monoclinic Na₃ScCl₆ in P2₁/c by HSE06 → theoretical band gap Eg 5.62 eV
hexagonal YbAg₅ in P6₃mc by r2SCAN → bulk modulus B 83 GPa